DFT results

Task: estimate the PET-OMat-S (machine-learned potential) result for a neutral Pd vacancy in BaPd2Ge in P63/mmc (32-atom cell, from the pure elements).
Answer: ΔE<sub>f</sub> 0.93 eV

Task: estimate the r2SCAN meta-GGA result for a neutral vacancy on the Mg sublattice (V<sub>Mg</sub>) in MgO<sub>4</sub>SiZn in Pmc2<sub>1</sub> (28-atom cell, from the pure elements).
Answer: ΔE<sub>f</sub> 7.63 eV

Q: What does r2SCAN meta-GGA give for neutral H at an interstitial site (H<sub>i</sub>) in yttrium gallium silicide Y<sub>2</sub>GaSi<sub>2</sub> in P4/mbm (30-atom cell, from the pure elements)?
A: The ΔE<sub>f</sub> is 0.28 eV.

Q: What does DFT-LDA give for a neutral S vacancy (next to 2 Nb and 1 Ta) in Ta2NbMoS8 in Pmm2 (24-atom cell, from the pure elements) (remark: doubtful: it includes the strain energy of another functional's geometry)?
A: The ΔE<sub>f</sub> is 2.96 eV.

Task: estimate the DFT (PBEsol) result for a neutral vacancy on the O sublattice (V<sub>O</sub>) in ordered Hf<sub>0.5</sub>Zr<sub>0.5</sub>O<sub>2</sub> in I4<sub>1</sub>/a (24-atom cell, from the pure elements).
Answer: ΔE<sub>f</sub> 6.11 eV

Q: What does r2SCAN+SOC give for a neutral vacancy on the Ti sublattice (V<sub>Ti</sub>) (site 3 of 3) in ordered Zr<sub>0.5</sub>Ti<sub>1.5</sub>CS in P3m1 (32-atom cell, from the pure elements)?
A: The ΔE<sub>f</sub> is 4.79 eV.

Task: estimate the r2SCAN+rVV10 result for a neutral vacancy on the Ba sublattice (V<sub>Ba</sub>) in Ba<sub>2</sub>CoO<sub>7</sub>Si<sub>2</sub> in C2/c (24-atom cell, from the pure elements).
Answer: ΔE<sub>f</sub> 7.77 eV

Q: What does SevenNet-l3i5 (machine-learned potential) give for neutral C at an interstitial site (C<sub>i</sub>) in Co-Ni-Cu compound Co<sub>4</sub>NiCu in R3 (24-atom cell, from the pure elements)?
A: The ΔE<sub>f</sub> is 0.88 eV.

Task: estimate the HSE06 hybrid DFT result for a neutral Al-on-Ni antisite defect (Al<sub>Ni</sub>) in V-Ni-Al compound VNi<sub>2</sub>Al in P4/mmm (32-atom cell, from the pure elements) (remark: doubtful: it includes the strain energy of another functional's geometry).
Answer: ΔE<sub>f</sub> 0.62 eV

Task: estimate the PET-OMat-S (machine-learned potential) result for a neutral vacancy on the As sublattice (V<sub>As</sub>) (site 1 of 3) in ordered InP<sub>0.5</sub>As<sub>0.5</sub> in Pm (24-atom cell, from the pure elements).
Answer: ΔE<sub>f</sub> 2.14 eV

Q: What does vdW-DF-C09 give for a neutral Ni-on-Ir antisite defect (Ni<sub>Ir</sub>) (next to 12 Ir) in Ir-Ni compound Ir<sub>3</sub>Ni in P4/mmm (32-atom cell, Ir-rich) (remark: doubtful: it includes the strain energy of another functional's geometry)?
A: The ΔE<sub>f</sub> is 0.16 eV.

Q: What does r2SCAN+SOC give for a neutral Sn-on-Rh antisite in RhPtPdSn in Pmmm (32-atom cell, from the pure elements) (remark: doubtful: it includes the strain energy of another functional's geometry)?
A: The ΔE<sub>f</sub> is 0.16 eV.

Q: What does PET-OMAD-S (machine-learned potential) give for a neutral vacancy on the Y sublattice (V<sub>Y</sub>) in Sr-Y-Ga compound SrYGa in P4/nmm (24-atom cell, from the pure elements)?
A: The ΔE<sub>f</sub> is 2.14 eV.

Q: What does rVV10 give for a neutral Ca-on-I antisite defect (Ca<sub>I</sub>) (site 1 of 2) in calcium mercury iodide Ca<sub>2</sub>HgI<sub>4</sub> in R-3m (28-atom cell, from the pure elements)?
A: The ΔE<sub>f</sub> is 4.35 eV.

Q: What does HSE06+D3(BJ) give for neutral interstitial Te (Te<sub>i</sub>) in ordered Hf<sub>0.25</sub>Zr<sub>0.75</sub>Se<sub>1.5</sub>Te<sub>0.5</sub> in P3m1 (36-atom cell, from the pure elements) (remark: doubtful: it includes the strain energy of another functional's geometry)?
A: The ΔE<sub>f</sub> is 1.96 eV.

Task: estimate the HSE06 hybrid DFT result for a neutral vacancy on the Y sublattice (V<sub>Y</sub>) in Y-Pd-Ga-Sn compound Y<sub>2</sub>Pd<sub>4</sub>GaSn<sub>3</sub> in P-4m2 (30-atom cell, from the pure elements) (remark: doubtful: it includes the strain energy of another functional's geometry).
Answer: ΔE<sub>f</sub> 3.76 eV